Simulation summary

Ca on Y's site next to N on O's site in cubic Y2O3 (Ia-3) (charge +2, spin 1, on the Y site with 6 O at a mean 2.28 Å, about C1 symmetry, nucleus: Y with 5 O at 2.13 to 2.28 Å and 1 N at 2.67 Å, 2.67 Å from the atom with the most spin) was studied in hybrid DFT (HSE06) (remark: the isotropic part lacks core polarization), where its principal ⁸⁹Y hyperfine value (smallest in size) equals -1.85 MHz, its principal ⁸⁹Y hyperfine value (middle in size) equals -1.92 MHz and its principal ⁸⁹Y hyperfine value (largest in size) equals -5.32 MHz.